First-principles data

Formula, Case, Method, Remark, Result
clean W(110), "reaction Mo(NMe2)4 → Mo(NMe2)3* + NMe2* (Mo(NMe2)4 = tetrakis(dimethylamido)molybdenum), 1.13 nm² surface unit cell, gas-phase pressure of 10 Pa", transition-state theory on optB88-vdW//r2SCAN+rVV10, "r2SCAN+rVV10 missed its lab check on sticking probabilities; a higher saddle may lie on the way; a lower, reacted state exists; other bonds change too; the adsorbed molecule has a nearly broken bond", "Arrhenius activation energy of the reaction from the adsorbed state at 250 °C 0.04 eV; log k (base 10, k in s⁻¹) for the surface reaction from the adsorbed state at 250 °C 12.6"
bare TiN(100), "reaction MoO2Cl2 → MoO2Cl* + Cl* at a full inhibitor layer of bis(dimethylamino)dimethylsilane (bound by SiMe2(NMe2)2 → SiC4H12N* + C2H6N*; 1.1 per nm²), less one molecule per cell,, 1.78 nm² cell, gas at 10 Pa", transition-state theory on r2SCAN+rVV10, not checked against measurements; its electronic state is in doubt; with estimated vibrations, "Arrhenius activation energy of the reaction from the adsorbed state at 400 °C 0.91 eV; log10 of the pre-exponential factor for the reaction from the adsorbed state in s⁻¹ at 400 °C 13.2; log k (base 10, k in s⁻¹) for the surface reaction from the adsorbed state at 400 °C 6.4; log10 of the rate constant of the reverse reaction in s⁻¹ at 400 °C 10.2; log10 of the one-way (forward) rate per site in s⁻¹ at 400 °C, with no reverse reaction 4.2"
clean Ru(0001), "reaction HfCp(NMe2)3 → C11H22HfN3* + H* (by C-H scission; HfCp(NMe2)3 = (cyclopentadienyl)tris(dimethylamido)hafnium) at a full inhibitor layer of benzenethiol (bound by PhSH → C6H5* + S* + ½ H2; 1.9 per nm²), 1.57 nm² surface unit cell, gas-phase pressure of 10 Pa", transition-state theory on rev-vdW-DF2//r2SCAN+rVV10, "not checked against measurements; the inhibitors move aside, over an unknown barrier; with estimated vibrations", "Arrhenius activation energy of the reaction from the adsorbed state at 250 °C 1.90 eV; log k (base 10, k in s⁻¹) for the surface reaction from the adsorbed state at 250 °C -9.9; base-10 logarithm of the reactive sticking coefficient, 250 °C -22.4"
amorphous SiO2 surface bearing 4.1 OH groups per nm², "reaction [C4H10O2Si]H* + HfCl4 → [C4H10O2Si]HfCl3* + HCl at a full inhibitor layer of butyltrihydroxysilane (bound by Si(nBu)(OH)3 + H* → SiC4H11O2* + H2O; 2.8 per nm²), 1.45 nm² surface unit cell, gas-phase pressure of 10 Pa", transition-state theory on rev-vdW-DF2//r2SCAN+rVV10, not checked against measurements; one patch of a glass that a learned potential made; the slab has a lower form; with estimated vibrations, "Arrhenius activation energy of the reaction from the adsorbed state at 250 °C 0.71 eV; log k (base 10, k in s⁻¹) for the surface reaction from the adsorbed state at 250 °C 6.3; log10 of the rate constant of the reverse reaction in s⁻¹ at 250 °C 12.0; Arrhenius-form activation energy for release of the gaseous product from the surface at 250 °C 0.27 eV; log10[k_des(product) (s⁻¹)] at 250 °C 13.0; base-10 logarithm of the reactive sticking coefficient, 250 °C 0.0"